Task: estimate the isotropic Eliashberg theory in r²SCAN result for Sc5S6 (C2/m).
Answer: r2SCAN superconducting transition temperature from isotropic Eliashberg theory including any spin-orbit correction 0.3 K

Task: estimate the isotropic Eliashberg theory in r²SCAN result for tetragonal pentamolybdenum trisilicide (I4/mcm).
Answer: r2SCAN superconducting transition temperature from isotropic Eliashberg theory including any spin-orbit correction 1.3 K

Q: What does isotropic Eliashberg theory in r²SCAN give for Li13Ag3 (Amm2)?
A: The r2SCAN superconducting transition temperature from isotropic Eliashberg theory including any spin-orbit correction is 0.3 K.

Task: estimate the isotropic Eliashberg theory in r²SCAN result for ZnZr8N4 (I4/m).
Answer: r2SCAN superconducting transition temperature from isotropic Eliashberg theory including any spin-orbit correction 2.4 K

Task: estimate the isotropic Eliashberg theory in r²SCAN result for TiGaAl2 (I4/mmm).
Answer: r2SCAN superconducting transition temperature from isotropic Eliashberg theory including any spin-orbit correction 0.0 K

Task: estimate the isotropic Eliashberg theory in r²SCAN result for La3Pd4Zn4 (Immm).
Answer: r2SCAN superconducting transition temperature from isotropic Eliashberg theory including any spin-orbit correction 0.7 K

Q: What does isotropic Eliashberg theory in r²SCAN give for La2MgIn8 (P4/mmm)?
A: The r2SCAN superconducting transition temperature from isotropic Eliashberg theory including any spin-orbit correction is 1.3 K.

Q: What does isotropic Eliashberg theory in r²SCAN give for Ca3Cu3Ga8 (Immm)?
A: The r2SCAN superconducting transition temperature from isotropic Eliashberg theory including any spin-orbit correction is 0.0 K.

Task: estimate the isotropic Eliashberg theory in r²SCAN result for YCu2 (Imma).
Answer: r2SCAN superconducting transition temperature from isotropic Eliashberg theory including any spin-orbit correction 0.7 K

Q: What does isotropic Eliashberg theory in r²SCAN give for TiZn2Ge (P4/mmm)?
A: The r2SCAN superconducting transition temperature from isotropic Eliashberg theory including any spin-orbit correction is 0.0 K.

Q: What does isotropic Eliashberg theory in r²SCAN give for LaPd2Al3 (P6/mmm)?
A: The r2SCAN superconducting transition temperature from isotropic Eliashberg theory including any spin-orbit correction is 0.5 K.

Q: What does Eliashberg theory (on r²SCAN's linear response, with PBEsol's spin-orbit correction) give for SrAuGa (Pnma) (spin-orbit: if heavy)?
A: The r2SCAN superconducting transition temperature from isotropic Eliashberg theory including any spin-orbit correction is 0.5 K, the r2SCAN superconducting critical temperature from the anisotropic Eliashberg equations with any spin–orbit coupling (SOC) correction applied is 0.5 K, the electron-phonon mass enhancement parameter λ at the r2SCAN level, after any spin-orbit coupling correction is 0.48, the ω_log (r2SCAN, with any SOC correction) is 8.6 meV, the r2SCAN electronic specific heat coefficient γ, including any spin-orbit correction is 4.60 mJ/(mol K²) and the clean-limit London penetration depth (r2SCAN, with any spin-orbit correction) is 81 nm.